Simulation summary

Q: What does DFT-HSE06 give for LiBaNpSe<sub>3</sub> (Cmcm)?
A: The computed direct gap E<sub>g</sub>^dir is 1.42 eV.

Task: estimate the DFT-r2SCAN result for BaInSn (P3m1).
Answer: atomic volume 35.6 Å³ per atom

Q: What does DFT-r2SCAN give for Mg<sub>4</sub>NiPd<sub>3</sub> (R-3m)?
A: The interband ε<sub>2</sub> averaged over 800–2500 nm is 14.

Task: estimate the r²SCAN+rVV10 result for La<sub>5</sub>BiSb<sub>4</sub> (R-3m).
Answer: absorption cross section per unit volume of a small sphere in water from 400 to 700 nm 11 μm²/μm³ and absorption cross section per unit volume of a small sphere in water from 700 to 1350 nm 4.9 μm²/μm³